DFT results

r2SCAN meta-GGA predicts that Zn2SSe (Cm) has a cell parameter a of 14.48 angstrom, a b-axis lattice constant of 3.904 angstrom, a length of lattice vector c of 6.756 angstrom, a density of 4.754 g/cm³, a mean nearest-neighbour distance of 2.367 angstrom and a lattice angle β of the conventional cell of 117.8 °.
sX-LDA gives the lanthanum gold antimonide LaAuSb (P6_3/mmc, No. 194) a calculated band-gap energy of 0.00 eV.
HSE06 hybrid DFT gives Zn7S3Se4 (Imm2) (-0.5% biaxial strain in the (001) plane) a calculated direct gap E_g,dir of 2.579 eV.
DFT (PBEsol) predicts that MgZrSc5Sn intermetallic (Amm2, No. 38) has a calculated band-gap energy of 0.00 eV.
DFT (PBEsol) gives YScCu2O4 (P-3m1) (-2.4% biaxial strain in the (0001) plane) a conduction-band effective mass of 0.91 m_e.
MS1 predicts that Cu2SiSe3 (Cc, No. 9) (biaxially strained by +4.5% in the (100) plane) has a median of the optical transition energies of 3.231 eV.
DFT-LDA gives PbGeBr4 (C2/m, No. 12) a polycrystalline shear modulus in the Voigt-Reuss-Hill approximation of 10.55 GPa, an E_Hill of 27.27 GPa and a ν (Hill average) of 0.292.
MACE-MPA-0+D3(BJ) (machine-learned potential) gives ScCa3NP2 (Immm, No. 71) (remark: without LO-TO splitting) a highest-frequency Γ mode without LO–TO splitting of 548 cm⁻¹.
r2SCAN meta-GGA predicts that the barium copper bismuth sulfide BaCuBiS3 (P2_1/m, No. 11) has a conduction-band effective mass of 0.44 m_e.
r2SCAN+rVV10 predicts that h-boron nitride (-3.6% [1-100] uniaxial strain) has a hole effective mass (harmonic mean over directions) of 1.671 m_e, an elastic strain energy of 33.28 meV atom⁻¹ and a stress along the uniaxial loading direction (positive for tension) of -33.62 GPa.
r2SCAN+D3(BJ) gives Na6H4ClF (C2/m, No. 12) a static relative permittivity of 8.3.
DFT (PBEsol) gives KTaO3 (Pm-3m) (+0.5% biaxial strain in the (110) plane) (remark: doubtful) a hole effective mass (harmonic mean over directions) of 1.460 m_e.
SOGGA predicts that TaRuCoNi (Pmmm) has a magnetic moment per atom of 0.21 Bohr magnetons per atom.
HISS gives ZrTeHI (R3m, No. 160) a conduction-band effective mass of 0.63 m_e.
DFT (PBEsol) gives CsKMgPb intermetallic (Amm2, No. 38) a mean atomic volume of 43.3 Å³/atom.
SCAN predicts that VMo2 intermetallic (I4/mmm, No. 139) has a mean atomic volume of 14.7 Å³/atom.
r2SCAN meta-GGA predicts that MgTl2Cl2I2 (I4/mmm, No. 139) (at 1.5 GPa) has a C33 of 54.40 GPa, a C44 of 7.38 GPa, a ν (Hill average) of 0.316, a polycrystalline P-wave velocity of 2.903 km s⁻¹, a transverse sound velocity v_t of the polycrystalline aggregate of 1.506 km s⁻¹ and a θ_D from the mean sound velocity of 161.2 K.
PBEsol+DMFT predicts that Ca2RhAlO6 (C2/m) has a largest persistent d-electron local moment in the paramagnet of 0.952 Bohr magnetons, an instantaneous d-shell moment (maximum over sites) of 1.674 Bohr magnetons and a m*/m_band of 1.864.
DD-RSH-CAM predicts that C7H6P2 (P2_1, No. 4) has a calculated direct gap E_g,dir of 4.422 eV.
HSE06 hybrid DFT gives the scandium rhodium zinc boride Sc2Rh4Zn2B (I4/mmm, No. 139) a density of electronic states g(E) within roughly 0.2 eV on either side of the Fermi level of 0.344 states/eV per atom.
PBEsol+SOC gives CoBaO2H (P4/mmm, No. 123) a magnetic moment per atom of 0.40 Bohr magnetons per atom.
vdW-DF-C09 gives SbGaSeTe2 (R3m, No. 160) (at 4 GPa) a density of electronic states g(E) within roughly 0.2 eV on either side of the Fermi level of 0.210 states/eV per atom.
r2SCAN+rVV10 gives VSn2Se5Te (P3m1, No. 156) a density of electronic states g(E) within roughly 0.2 eV on either side of the Fermi level of 0.454 states/eV per atom, a spin polarisation of the electronic states near the Fermi level of 63.73 % and a maximum local spin moment of 1.721 Bohr magnetons.
DFT (PBEsol) predicts that ZrIrCuIn intermetallic (F-43m, No. 216) has a C44 of 73.93 GPa, a ν (Hill average) of 0.386, a polycrystalline P-wave velocity of 4.432 km s⁻¹, a transverse sound velocity v_t of the polycrystalline aggregate of 1.911 km s⁻¹ and a θ_D from the mean sound velocity of 251.8 K.
HSE06 hybrid DFT predicts that the lead niobium tantalum oxide Pb2NbTaO6 (P4/mmm, No. 123) has a calculated band-gap energy of 0.00 eV.
HSE06 hybrid DFT predicts that GaAsS4 (I-4) has a frequency of the lowest Γ-point optical mode (negative values denote imaginary frequencies) of 88.33 cm⁻¹.
rev-vdW-DF2 predicts that gallium(II) sulfide (R-3m, No. 166) (at 1 GPa) has a hole effective mass (harmonic mean over directions) of 0.344 m_e.
DFT (PBEsol) gives SnZn2Ag4SiO8 (P1, No. 1) (biaxially strained by -0.8% in the (100) plane) a calculated band-gap energy of 0.00 eV.
HISS gives CoPdAu2In (P3m1) (+2% uniaxial strain along [0001], other dimensions held) a calculated band-gap energy of 0.00 eV.
DFT (PBEsol) gives InAl2 intermetallic (P-3m1, No. 164) (biaxially strained by -2% in the (0001) plane) a mean atomic volume of 19.0 Å³/atom.
optPBE-vdW predicts that Cd4SeSTe2 (Aem2, No. 39) has a transverse sound velocity v_t of the polycrystalline aggregate of 1.589 km s⁻¹ and a θ_D from the mean sound velocity of 167.3 K.
r2SCAN meta-GGA predicts that the niobium indium gallium carbide Nb4InGaC2 (P-6m2, No. 187) (-2.4% biaxial strain in (0001), no Poisson relaxation) has a density of electronic states g(E) within roughly 0.2 eV on either side of the Fermi level of 0.411 states/eV per atom, an elastic strain energy of 23.19 meV atom⁻¹ and a mean biaxial stress (tension positive) of -10.67 GPa.